Computed values

VO(AsO4) (space group P4/n) by r2SCAN => formation energy -1.9 eV per atom
calcium ferrite-type MgAl2O4 (space group Pnma) by r2SCAN => electronic permittivity 3.09, lowest optical vibration at Γ 118 cm⁻¹, highest vibration at Γ, with the longitudinal shift 901 cm⁻¹ [lab value: MgAl2O4 (Fd-3m): electronic permittivity 2.95 (square of refractive index, labelled sodium D line)]
TiB4 (space group C2/m, No. 12) by r2SCAN => volume 8 Å³ per atom
Al2Ga2ZnMgTe2Se6 (space group P3m1, No. 156) by r2SCAN+rVV10 => net magnetic moment 0.0 μB per atom